Computed values

crystal	space group	case	lab value	theory	remark	result
Te2Se	R3m	sheet, 1 layer	-	HSEsol	doubtful	E$_{vac}$ − E$_{VBM}$ 6.0 eV
ZnSnO$_{3}$	R32	Ge-on-Sn substitution (Ge$_{\mathrm{Sn}}$), 7.14% Ge-doped	ZnSnO3 (phase not stated): band gap 3.5 eV (1e+20 carriers per cm³)	DD-r²SCANH	-	calculated maximum bandgap in the neighbourhood of the Fermi energy 4.152 eV; calculated E$_{gap}$ (HOMO-LUMO) 4.152 eV
Pt$_{2}$AgGa$_{2}$	P4/mbm	neutral antisite Pt on the Ag sublattice (Pt$_{\mathrm{Ag}}$), 30 atoms per supercell	-	mBEEF	-	electronic DOS in a window of about ±0.4 eV centered on the Fermi energy 0.222 states/eV per atom
La$_{2}$Zn$_{3}$AlGe$_{4}$	C222	Si-on-Ge substitution (Si$_{\mathrm{Ge}}$) (site 1 of 3), substitution level 1/12	-	DFT-LDA	doubtful: it includes the strain energy of another functional's geometry	ΔE$_{sub}$ 0.2 eV
Hf$_{4}$NbZn$_{5}$	P4/mmm	(101) surface plane, t$_{film}$ = 6.5 Å	-	optB88-vdW	-	electronic DOS in a window of about ±0.2 eV centered on the Fermi energy 1.077 states/eV per atom
CoPt	-	(001) thin film, ca. 7 Å thick, outermost platinum exchanged for nickel	-	PBEsol+DMFT	-	max. long-lived d moment (PM state) 1.180 μB; largest instantaneous d-electron local moment 1.723 μB; ratio of the quasiparticle effective mass to the band mass 4.431
Co$_{2}$Ga$_{3}$	P$\bar{3}$m1	-	-	r²SCAN+SOC	-	electronic DOS in a window of about ±0.4 eV centered on the Fermi energy 0.745 states/eV per atom
Mg2YNi	Cmcm	-	-	r2SCAN meta-GGA	-	average volume per atom 21 Å^3/atom
Pb3SnSe4	Pmn21	Ge substituting for Pb (site 1 of 2), 1 in 12	-	HISS	-	calculated maximum bandgap in the neighbourhood of the Fermi energy 0.300 eV; calculated E$_{gap}$ (HOMO-LUMO) 0.300 eV
Hf$_{2}$ZnC	Cmcm	-	-	DFT (PBEsol)	-	lowest Γ-point phonon frequency excluding acoustic modes (imaginary reported as negative) 85.87 1/cm
HfSnPtS$_{6}$	P312	atomically thin sheet, 1 layer thick	-	r²SCAN+rVV10	-	avg. NN distance r$_{NN}$ 2.439 Å; vertical distance between the top and bottom atoms 2.836 Å; a 6.202 Å
WFe$_{4}$Al	F$\bar{4}$3m	Ga-on-Al substitution (Ga$_{\mathrm{Al}}$), substitution level 1/4	-	DFT (PBEsol)	-	ΔE$_{sub}$ 0.6 eV
chalcopyrite ZnSnP2	I-42d	-	band gap 1.66 eV (298 K, direct)	GW (G₀W₀@HSE06)	-	calculated maximum bandgap in the neighbourhood of the Fermi energy 1.697 eV; calculated E$_{gap}$ (HOMO-LUMO) 1.697 eV
Ca2Pt4Zn3Ga	P-4m2	neutral Pt vacancy (site 1 of 3), 30-atom cell, from the pure elements	-	HSE06 hybrid DFT	doubtful: it includes the strain energy of another functional's geometry	E$_{f}$ 1.6 eV
HfCu$_{4}$Al	F$\bar{4}$3m	-	-	SCAN	-	electronic DOS in a window of about ±0.4 eV centered on the Fermi energy 0.404 states/eV per atom
MoMnIrSi	F-43m	(110) surface, 8.4 Å film	-	r2SCAN meta-GGA	doubtful	avg. NN distance r$_{NN}$ 2.550 Å; vertical distance between the film's topmost and bottommost nuclei 6.642 Å; minimum interatomic distance 2.513 Å